Computed values

Crystal, Space group, Theory, Result
BaAl2S4, "I422, #97", PBEsol, isotropic shear modulus μ (Hill approximation) 21.21 GPa; Young's modulus E in the Hill approximation 53.31 GPa; C11 59.15 GPa; C12 18.87 GPa; C13 19.13 GPa
SrMgSn2Al, I-4m2, PET-OMAD-S (machine-learned potential), isotropic shear modulus μ (Hill approximation) 16.20 GPa; Young's modulus E in the Hill approximation 42.77 GPa; C11 68.16 GPa; C12 25.43 GPa; C13 26.81 GPa; C33 62.49 GPa
Sr6S5Te, C2/m, PET-OMAD-S (machine-learned potential), isotropic shear modulus μ (Hill approximation) 30.21 GPa; Young's modulus E in the Hill approximation 75.08 GPa; Poisson's ratio (Voigt–Reuss–Hill average) 0.243; isotropic aggregate V_P 4.713 km s⁻¹; transverse sound velocity v_t of the polycrystalline aggregate 2.747 km s⁻¹; Θ_D (elastic) 298.3 K
ordered Hg0.25Zn0.75Te, "Cm, #8", Stillinger-Weber (force field), isotropic shear modulus μ (Hill approximation) 19.81 GPa; Young's modulus E in the Hill approximation 52.81 GPa; highest Γ-point phonon frequency of the simulation cell 272.3 1/cm; Poisson's ratio (Voigt–Reuss–Hill average) 0.333; isotropic aggregate V_P 3.527 km s⁻¹; transverse sound velocity v_t of the polycrystalline aggregate 1.765 km s⁻¹
YGaTe3, "Cmc21, #36", PET-OMat-S+D3(BJ) (machine-learned potential), isotropic shear modulus μ (Hill approximation) 13.15 GPa; Young's modulus E in the Hill approximation 33.72 GPa; Poisson's ratio (Voigt–Reuss–Hill average) 0.283
Na3In2GaO6, C2/m, PBEsol, isotropic shear modulus μ (Hill approximation) 47.11 GPa; Young's modulus E in the Hill approximation 122.4 GPa; Poisson's ratio (Voigt–Reuss–Hill average) 0.299
CaPdZnGa2, "I-4m2, #119", PET-OMat-S (machine-learned potential), isotropic shear modulus μ (Hill approximation) 13.76 GPa; Young's modulus E in the Hill approximation 38.59 GPa; C11 86.69 GPa; C12 41.37 GPa; C13 62.73 GPa; C33 98.36 GPa
InGa2Sb3, "Cmc21, #36", PET-OMAD-S (machine-learned potential), isotropic shear modulus μ (Hill approximation) 22.65 GPa; Young's modulus E in the Hill approximation 58.26 GPa; highest Γ-point phonon frequency of the simulation cell 210.2 1/cm; Poisson's ratio (Voigt–Reuss–Hill average) 0.286; Vickers hardness H_V from an empirical formula 3.421 GPa; isotropic aggregate V_P 3.661 km s⁻¹